First-principles data

Calculations on O interstitial near the amorphous HfO2/amorphous In2O3 interface (2.4 Å deep in amorphous HfO2 measured from interface 1, +2 state with 1 Hf and 2 O neighbours, -2 state with 2 Hf and 2 In neighbours) with r2SCAN meta-GGA (remark: one site in one model; the glass itself may hold the carrier; the defect moves or rebonds away from this site; the same calculation in HSE06 missed its lab check) yield a transition level above valence band of amorphous In2O3 (+1/0) of 0.15 eV and a transition level above valence band of amorphous In2O3 (0/-2) of 0.69 eV.